Q: What does r²SCAN give for trigonal InGeIrO6 in No. 163?
A: The atomic volume is 11.1 Å3/atom.

Q: What does r2SCAN+rVV10 give for triclinic C11H12N4 in No. 2?
A: The atomic volume is 9.1 Å3/atom.